Calculated properties

We ran SOGGA11 on cadmium on the germanium site in Hf3Ge2 (No. 127) (site fraction 1/12) (remark: doubtful: it includes the strain energy of another functional's geometry) and found that its substitution energy is 2.65 eV.
When AuMgF5 (No. 2) is calculated with PBEsol+U, the calculated gap between filled and empty levels is 2.054 eV.
When a (110)-oriented Ti6C3N2 surface (No. 12) (d_slab = 13.0 Å) is calculated with DFT-HSE06, the density of states within about 0.2 eV of the Fermi level is 0.309 states/eV per atom.
When Sn2HfSe6 (No. 148) is calculated with DFT (LDA), the calculated smallest direct gap is 0.423 eV.
We ran DFT (LDA) on chlorine on the selenium site (next to 1 Sn and 2 W) in a sheet of SnW2S4Se2 (doped with 25% chlorine) (remark: doubtful) and found that its work function is 5.34 eV.
When a (100)-oriented PdMnYSi2 surface (No. 119) (d_slab = 8.0 Å) is calculated with PET-OMat-S (machine-learned potential), the surface energy is 1.57 J/m².
When S substituting for O (site 2 of 4) in Cd2SnSi2O8 (C2/m) (1 in 16) is calculated with DFT-r2SCAN, the lattice constant a is 13.20 Å, the lattice constant b is 3.105 Å, the lattice constant c is 10.29 Å, the mean distance from the doped site to its nearest neighbour is 2.078 Å and the change in volume per atom is 2.092 %.
When bismuth on the silicon site in W2LaSi2C (No. 123) (site fraction 1/8) is calculated with MS0 (remark: doubtful: it includes the strain energy of another functional's geometry), the substitution energy is 1.91 eV.
We ran DFT-HSE06 on a (100)-oriented TiZr2Ge2 surface (No. 127) (d_slab = 10.4 Å) and found that its work function is 3.46 eV.
We ran DFT-HSE06 on a (10-10)-oriented Bi2Ti6P surface (No. 189) (d_slab = 6.3 Å) and found that its calculated band gap is 0.00 eV.
We ran DFT (LDA) on gallium on the tin site in TiSnO3 (No. 2) (site fraction 1/6) and found that its net spin moment of the cell is 1 μB and its largest spin moment on one atom is 0.674 μB.
When a (100)-oriented Au6La5Sr surface (No. 65) (d_slab = 7.9 Å) is calculated with DFT-r2SCAN, the work function is 2.79 eV.